Calculations on Hᵢ in TaMgTl₃K₈O₃F₁₂ (I4mm) with the study of a defect in HSE06 (on r2SCAN's structures) yield an interstitial H donor level below the CBM (HSE06) of 0.57 eV, an E_A − E_VBM of the defect (HSE06) of 3.26 eV and a min(E_T − E_V, E_C − E_T) for the deepest defect level in HSE06 of 0.57 eV. With hybrid DFT (HSE06), we obtain for orthorhombic perovskite barium hafnium sulfide a computed electronic band gap of 2.06 eV. With r2SCAN+rVV10, we obtain for a neutral Se vacancy in Sr4Cd2As2Se3 (P63/mmc) (Se-rich) a defect formation energy of 5.18 eV. Calculations on a dilute Sb impurity in Os₃CoSi₄ (Im3̄m) with DFT (r2SCAN) yield a ΔH_sol(Sb) of 2.45 eV, a heat of solution of antimony at its solubility limit of 2.57 eV, a volume change per Sb solute atom of 10.4 Å3 and a change in heat of solution ΔH_sol on going from the elemental reference to saturation of 0.12 eV. With learned potential, on a structure that it relaxed and DFT didn't, we obtain for the (10-1) surface of PdRuIr2Te8 (P-1) a CO adsorption energy from a machine learning potential (structure relaxed with that potential, not DFT) of -1.84 eV. Calculations on AlZnMgAgTe₄ (I4̄) with DFT (r2SCAN) yield a computed electronic band gap of 2.03 eV. With DFT (r2SCAN), we obtain for Mn₄Y₃CaSrK₃O₁₆ (P1̄) a shear elastic modulus of 64 GPa and a tensile modulus of 162 GPa. With r2SCAN+rVV10, we obtain for BiZr₂ (I4/mmm) a calculated density of 9.19 g/cm³, an E_hull (compound itself excluded from the hull) of -19 meV per atom, a cohesion energy of 5.28 eV atom⁻¹ and a total density of states (TDOS) at E_F of 0.63 per eV per atom.